Calculated properties

Crystal  System  Method  Remark  Segregation energy relative to the equivalent site in bulk TiSi2 (negative if bound), most stable site [eV]
Si on Ti sites of the (131) twin boundary in the C54 polymorph of TiSi2  1.37 solute atoms per square nanometre, a-axis shortest, c-axis longest  PBEsol  not checked against measurements  -1.17